Calculated properties

CaAu₈Al₂ (No. 12)
functional: r²SCAN
resistivity times mean free path along worst axis: 26.8 ×10⁻¹⁶ Ω m²

LaScPd₂Ge₂ (No. 164)
functional: r²SCAN
electrons per atom (filled shells, La 5d): 2.0
band centre from the Fermi level (filled shells, La 5d): -2.19 eV
electrons per atom (filled shells, La 4f): 0.2
band centre from the Fermi level (filled shells, La 4f): -1.52 eV
electrons per atom (filled shells, Sc 3d): 1.8
band centre from the Fermi level (filled shells, Sc 3d): -2.30 eV

ZrMnSb2 (P-3m1)
functional: r2SCAN + spin-orbit coupling
magnetic anisotropy constant: -1.20 MJ/m³
magnetic anisotropy energy: -0.70 meV per magnetic atom
spin magnetisation: 0.53 T

Ca₂RhIr₃Sn₄ (No. 115)
functional: r²SCAN
electrons per atom (filled shells, Rh 4d): 8.6
band centre from the Fermi level (filled shells, Rh 4d): -2.42 eV
electrons per atom (filled shells, Ir 5d): 8.3
band centre from the Fermi level (filled shells, Ir 5d): -2.60 eV
electrons per atom (filled shells, Sn 5s): 1.4
band centre from the Fermi level (filled shells, Sn 5s): -8.07 eV

Au₇Ga₃ (No. 186)
functional: r²SCAN
mean Bader basin volume (Au): 20.3 Å³
mean Bader basin volume (Ga): 12.4 Å³

La₆PtIn₂ (No. 189)
functional: r²SCAN
net spin moment (with spin-orbit coupling): 0.70 μB per formula unit

WMoTe₃Se (No. 156)
functional: HSE
calculated least direct gap: 0.65 eV
calculated band gap with spin-orbit coupling: 0.32 eV
calculated least direct gap with spin-orbit coupling: 0.32 eV

VRhIr₆ (No. 123)
functional: r²SCAN
bulk modulus: 350 GPa

La3Ni4Al4 (I-43m)
functional: r²SCAN
site moments (La): 0.06 μB
site moments (Ni): 0.25 μB

Mg₁₄MnBi (No. 38)
functional: r²SCAN
quadrupole coupling size (Bi): 130 MHz
highest NQR line (Bi): 20.9 MHz

Y4Ir7Sn6 (Im-3m)
functional: r²SCAN
bulk modulus: 151 GPa

Sc2Ni6Si (P-3m1)
functional: r²SCAN
width of hyperbolic range: 0.00 eV
mean interband ε2 from 800 to 2500 nm: 45